Computed values

1. a-InGaZnO<sub>4</sub> model prepared by cooling at 3 K/ps, O atom (bonded to 2 In and 2 Zn; 3.20 Å from the defect) at interstitial H (charge +1; as a hydroxyl; nearest metals Ga at 2.2 Å, Zn at 2.4 Å, Zn at 2.4 Å, Zn at 2.5 Å and In at 2.7 Å): HSE06 on r2SCAN geometries (remark: such values missed their lab check; a learned potential made the glass) quadrupole coupling C_Q of ¹⁷O 2.54 MHz
2. amorphous indium gallium zinc oxide with an atomic ratio of In:Ga:Zn = 1:1:2, O atom (bonded to 1 In, 1 Ga and 2 Zn at 1.86 to 2.14 Å), non-defective cell, melt-quench realization 7: HSE06 on r2SCAN geometries (remark: such values missed their lab check; a learned potential made the glass) quadrupole coupling C_Q of ¹⁷O -4.18 MHz
3. amorphous indium gallium zinc oxide with an atomic ratio of In:Ga:Zn = 3:2:1, O atom (bonded to 3 In and 1 Ga; 2.75 Å from the defect) at interstitial H (charge -1; as H on metal; nearest metals Ga at 1.6 Å, Ga at 2.9 Å, In at 3.0 Å, Zn at 3.5 Å and Ga at 3.5 Å): HSE06 on r2SCAN geometries (remark: such values missed their lab check; a learned potential made the glass; usually not the lowest form at this charge) quadrupole coupling C_Q of ¹⁷O -2.22 MHz
4. amorphous oxide of Ga and Zn in the atomic ratio 2:1, O atom (bonded to 2 Ga and 2 Zn; 3.68 Å from the defect) at an O vacancy holding two H (charge 0; as two H on metals; the missing O was bonded to 2 Ga and 2 Zn; nearest metals Ga at 2.2 Å, Ga at 2.4 Å, Zn at 2.5 Å, Zn at 2.6 Å and Ga at 3.6 Å): HSE06 on r2SCAN geometries (remark: such values missed their lab check; a learned potential made the glass) quadrupole coupling C_Q of ¹⁷O -2.36 MHz
5. amorphous In-Ga-Zn oxide (In:Ga:Zn = 1:3:2), O atom (bonded to 2 In and 2 Zn; 3.70 Å from the defect) at an O vacancy (charge +2; the missing O was bonded to 1 In, 1 Ga and 2 Zn; nearest metals Ga at 2.0 Å, Zn at 2.1 Å, Zn at 2.5 Å, In at 2.7 Å and Ga at 3.5 Å): r2SCAN (remark: such values missed their lab check; a learned potential made the glass; includes a lasting rearrangement of the glass) quadrupole coupling C_Q of ¹⁷O -1.98 MHz, field-gradient asymmetry η 0.72
6. amorphous indium gallium zinc oxide with an atomic ratio of In:Ga:Zn = 10:1:1, O atom (bonded to 3 In and 1 Ga; 2.52 Å from the defect) at an O vacancy holding two H (charge 0; as two H on metals; the missing O was bonded to 2 In and 1 Ga; nearest metals In at 1.8 Å, In at 2.1 Å, Ga at 2.9 Å, In at 3.2 Å and In at 3.5 Å): LAK on r2SCAN geometries (remark: such values missed their lab check; a learned potential made the glass) quadrupole coupling C_Q of ¹⁷O -3.10 MHz
7. amorphous indium gallium zinc oxide with an atomic ratio of In:Ga:Zn = 3:1:2, O atom (bonded to 3 In and 1 Zn; to 2 In and 2 Zn without the defect; 2.77 Å from the defect) at interstitial H (charge -1; as H on metal; nearest metals Zn at 1.6 Å, Zn at 1.8 Å, Zn at 3.0 Å, Zn at 3.6 Å and Ga at 3.7 Å): LAK on r2SCAN geometries (remark: such values missed their lab check; a learned potential made the glass; usually not the lowest form at this charge; includes a lasting rearrangement of the glass; the sign means little, as η is near 1) quadrupole coupling C_Q of ¹⁷O 1.67 MHz
8. amorphous In-Ga-Zn oxide (In:Ga:Zn = 5:1:6), O atom (bonded to 2 In and 1 Zn; 2.66 Å from the defect) at an O vacancy (charge +2; the missing O was bonded to 2 In and 2 Zn; nearest metals Zn at 2.1 Å, In at 2.2 Å, In at 2.6 Å, Zn at 2.8 Å and Zn at 3.1 Å): r2SCAN (remark: such values missed their lab check; a learned potential made the glass) quadrupole coupling C_Q of ¹⁷O 4.80 MHz, field-gradient asymmetry η 0.34
9. amorphous indium gallium zinc oxide with an atomic ratio of In:Ga:Zn = 2:3:1, O atom (bonded to 2 Ga and 1 Zn at 1.83 to 1.94 Å), non-defective cell, melt-quench realization 6: HSE06 on r2SCAN geometries (remark: such values missed their lab check; a learned potential made the glass) quadrupole coupling C_Q of ¹⁷O 5.67 MHz
10. amorphous oxide of Ga and Zn in the atomic ratio 5:1, O atom (bonded to 3 Ga; 2.16 Å from the defect) at an O vacancy (charge +2; the missing O was bonded to 3 Ga; nearest metals Ga at 2.2 Å, Ga at 2.3 Å, Ga at 2.4 Å, Ga at 2.9 Å and Ga at 3.3 Å): r2SCAN (remark: such values missed their lab check; a learned potential made the glass) quadrupole coupling C_Q of ¹⁷O 6.19 MHz, field-gradient asymmetry η 0.38
11. amorphous In-Ga oxide (In:Ga = 1:2), O atom (bonded to 1 In and 2 Ga; 3.96 Å from the defect) at interstitial H (charge -1; as H on metal; nearest metals Ga at 1.7 Å, In at 1.9 Å, In at 2.4 Å, Ga at 2.9 Å and Ga at 3.4 Å): HSE06 on r2SCAN geometries (remark: such values missed their lab check; a learned potential made the glass; usually not the lowest form at this charge) quadrupole coupling C_Q of ¹⁷O 5.02 MHz
12. amorphous In-Ga oxide (In:Ga = 1:5), O atom (bonded to 3 Ga at 1.81 to 2.01 Å), defect-free, quenched sample 8: r2SCAN (remark: such values missed their lab check; a learned potential made the glass) quadrupole coupling C_Q of ¹⁷O 5.18 MHz, field-gradient asymmetry η 0.33
13. amorphous oxide of In and Zn in the atomic ratio 1:1, O atom (bonded to 1 In and 3 Zn; 3.36 Å from the defect) at interstitial H (charge +1; as a hydroxyl; nearest metals Zn at 2.3 Å, Zn at 2.3 Å, Zn at 2.6 Å, In at 2.6 Å and In at 2.8 Å): r2SCAN (remark: such values missed their lab check; a learned potential made the glass) quadrupole coupling C_Q of ¹⁷O -1.94 MHz, field-gradient asymmetry η 0.86
14. amorphous indium gallium zinc oxide with an atomic ratio of In:Ga:Zn = 2:1:3, O atom (bonded to 4 Zn at 1.96 to 2.02 Å), non-defective cell, melt-quench realization 4: r2SCAN (remark: such values missed their lab check; a learned potential made the glass) quadrupole coupling C_Q of ¹⁷O -2.60 MHz, field-gradient asymmetry η 0.42
15. amorphous indium gallium zinc oxide with an atomic ratio of In:Ga:Zn = 1:4:1, O atom (bonded to 1 In, 1 Ga and 2 Zn; 3.26 Å from the defect) at an O vacancy (charge 0; the missing O was bonded to 3 Ga; nearest metals Ga at 1.2 Å, Ga at 1.7 Å, Ga at 3.0 Å, Zn at 3.1 Å and Ga at 3.5 Å): r2SCAN (remark: such values missed their lab check; a learned potential made the glass) quadrupole coupling C_Q of ¹⁷O 3.90 MHz, field-gradient asymmetry η 0.45
16. a-In<sub>2</sub>O<sub>3</sub>, O atom (bonded to 4 In; 2.46 Å from the defect) at interstitial H (charge -1; as a hydroxyl; nearest metals In at 2.6 Å, In at 2.7 Å, In at 2.8 Å, In at 2.8 Å and In at 2.9 Å): HSE06 on r2SCAN geometries (remark: such values missed their lab check; a learned potential made the glass; metals trap two of the electrons, and in HSE06 such forms are almost never as stable as charge +1; includes a lasting rearrangement of the glass) quadrupole coupling C_Q of ¹⁷O 4.48 MHz
17. amorphous indium gallium zinc oxide with an atomic ratio of In:Ga:Zn = 1:3:6, O atom (bonded to 1 Ga and 3 Zn at 1.82 to 2.07 Å), non-defective cell, melt-quench realization 6: HSE06 on r2SCAN geometries (remark: such values missed their lab check; a learned potential made the glass; the sign means little, as η is near 1) quadrupole coupling C_Q of ¹⁷O -2.14 MHz
18. amorphous Ga2O3, O atom (bonded to 3 Ga; 2.71 Å from the defect) (the lower in coupling of 2 such) at interstitial H (charge -1; as H on metal; nearest metals Ga at 1.6 Å, Ga at 2.3 Å, Ga at 3.0 Å, Ga at 3.1 Å and Ga at 3.2 Å): r2SCAN (remark: such values missed their lab check; a learned potential made the glass; usually not the lowest form at this charge) quadrupole coupling C_Q of ¹⁷O 4.79 MHz, field-gradient asymmetry η 0.27
19. amorphous oxide of In and Zn in the atomic ratio 1:2, O atom (neighbours Zn at 1.98 Å (which has 4 O), Zn at 2.01 Å (3 O), In at 2.14 Å (6 O), In at 2.15 Å (6 O); 2.64 Å from the defect) at an O vacancy holding one H (charge -1; as H on metal; the missing O was bonded to 4 Zn; nearest metals Zn at 1.7 Å, Zn at 1.7 Å, Zn at 1.9 Å, Zn at 2.3 Å and Zn at 3.2 Å): LAK on r2SCAN geometries (remark: such values missed their lab check; a learned potential made the glass; it may ionize in a larger cell; metals trap two of the electrons, and in HSE06 such forms are almost never as stable as charge +1) quadrupole coupling C_Q of ¹⁷O 1.79 MHz, field-gradient asymmetry η 0.34
20. amorphous oxide of In and Ga in the atomic ratio 3:1, O atom (bonded to 2 In and 2 Ga; 3.70 Å from the defect) at an O vacancy holding one H (charge -1; as H on metal; the missing O was bonded to 4 In; nearest metals In at 1.7 Å, In at 2.3 Å, In at 2.4 Å, In at 2.7 Å and In at 3.2 Å): LAK on r2SCAN geometries (remark: such values missed their lab check; a learned potential made the glass; it may ionize in a larger cell; metals trap two of the electrons, and in HSE06 such forms are almost never as stable as charge +1) quadrupole coupling C_Q of ¹⁷O -2.46 MHz
21. amorphous indium gallium zinc oxide with an atomic ratio of In:Ga:Zn = 3:1:1, O atom (bonded to 2 In and 1 Ga at 1.80 to 2.09 Å), non-defective cell, melt-quench realization 5: r2SCAN (remark: such values missed their lab check; a learned potential made the glass) quadrupole coupling C_Q of ¹⁷O 4.46 MHz, field-gradient asymmetry η 0.59
22. amorphous oxide of In and Zn in the atomic ratio 2:1, O atom (bonded to 3 In at 2.08 to 2.14 Å), non-defective cell, melt-quench realization 7: HSE06 on r2SCAN geometries (remark: such values missed their lab check; a learned potential made the glass) quadrupole coupling C_Q of ¹⁷O 5.07 MHz
23. amorphous oxide of In and Zn in the atomic ratio 1:3, O atom (bonded to 3 In and 1 Zn; 2.89 Å from the defect) at an O vacancy with one H 2.5 Å away (charge -1; as H on metal; the missing O was bonded to 1 In and 3 Zn; the metals nearest to the vacant site are Zn at 1.5 Å, Zn at 1.7 Å, In at 2.1 Å, Zn at 2.1 Å and Zn at 3.1 Å): HSE06 on r2SCAN geometries (remark: such values missed their lab check; a learned potential made the glass; it may ionize in a larger cell; metals trap two of the electrons, and in HSE06 such forms are almost never as stable as charge +1) quadrupole coupling C_Q of ¹⁷O -2.88 MHz
24. amorphous Ga-Zn oxide (Ga:Zn = 1:5), O atom (bonded to 1 Ga and 3 Zn at 1.85 to 2.04 Å), defect-free, quenched sample 5: r2SCAN (remark: such values missed their lab check; a learned potential made the glass) quadrupole coupling C_Q of ¹⁷O -2.37 MHz, field-gradient asymmetry η 0.66
25. amorphous oxide of In and Ga in the atomic ratio 1:1, O atom (bonded to 2 In and 2 Ga; 3.72 Å from the defect) at an O vacancy with one H 3.4 Å away (charge -1; as H on metal; the missing O was bonded to 3 In and 1 Ga; the metals nearest to the vacant site are In at 1.5 Å, In at 2.0 Å, Ga at 2.2 Å, In at 3.3 Å and Ga at 3.6 Å): r2SCAN (remark: such values missed their lab check; a learned potential made the glass; metals trap two of the electrons, and in HSE06 such forms are almost never as stable as charge +1) quadrupole coupling C_Q of ¹⁷O 2.56 MHz, field-gradient asymmetry η 0.67
26. amorphous In-Ga-Zn oxide (In:Ga:Zn = 4:1:1), O atom (bonded to 2 In and 1 Ga; 2.85 Å from the defect) at an O vacancy with one H 3.2 Å away (charge -1; as H on metal; the missing O was bonded to 2 In, 1 Ga and 1 Zn; the metals nearest to the vacant site are Ga at 1.5 Å, In at 1.9 Å, In at 2.1 Å, Ga at 3.7 Å and In at 3.8 Å): r2SCAN (remark: such values missed their lab check; a learned potential made the glass; it may ionize in a larger cell; metals trap two of the electrons, and in HSE06 such forms are almost never as stable as charge +1; includes a lasting rearrangement of the glass) quadrupole coupling C_Q of ¹⁷O 3.77 MHz, field-gradient asymmetry η 0.75
27. amorphous Ga-Zn oxide (Ga:Zn = 1:1), O atom (bonded to 2 Ga and 2 Zn at 1.89 to 2.28 Å) (the higher in coupling of 2 such), defect-free, quenched sample 4: r2SCAN (remark: such values missed their lab check; a learned potential made the glass) quadrupole coupling C_Q of ¹⁷O 4.09 MHz, field-gradient asymmetry η 0.72
28. amorphous indium gallium zinc oxide with an atomic ratio of In:Ga:Zn = 5:1:3, O atom (bonded to 3 In and 1 Zn; 3.06 Å from the defect) at an O vacancy (charge +2; the missing O was bonded to 2 In and 1 Ga; nearest metals In at 1.4 Å, In at 2.5 Å, Zn at 2.9 Å, Ga at 3.0 Å and Zn at 3.3 Å): r2SCAN (remark: such values missed their lab check; a learned potential made the glass; includes a lasting rearrangement of the glass) quadrupole coupling C_Q of ¹⁷O 1.64 MHz, field-gradient asymmetry η 0.56
29. amorphous oxide of In and Ga in the atomic ratio 2:1, O atom (bonded to 2 In and 1 Ga; to 3 In without the defect; 3.18 Å from the defect) at interstitial H (charge -1; as a hydroxyl; nearest metals In at 2.8 Å, In at 2.8 Å, In at 3.0 Å, In at 3.0 Å and In at 3.2 Å): LAK on r2SCAN geometries (remark: such values missed their lab check; a learned potential made the glass; metals trap two of the electrons, and in HSE06 such forms are almost never as stable as charge +1; includes a lasting rearrangement of the glass) quadrupole coupling C_Q of ¹⁷O 3.63 MHz
30. amorphous indium gallium zinc oxide with an atomic ratio of In:Ga:Zn = 2:1:2, O atom (bonded to 2 In, 1 Ga and 1 Zn at 1.90 to 2.19 Å), non-defective cell, melt-quench realization 6: HSE06 on r2SCAN geometries (remark: such values missed their lab check; a learned potential made the glass) quadrupole coupling C_Q of ¹⁷O 1.29 MHz
31. amorphous indium gallium zinc oxide with an atomic ratio of In:Ga:Zn = 2:1:1, O atom (bonded to 3 In at 2.07 to 2.17 Å), non-defective cell, melt-quench realization 8: HSE06 on r2SCAN geometries (remark: such values missed their lab check; a learned potential made the glass) quadrupole coupling C_Q of ¹⁷O 5.64 MHz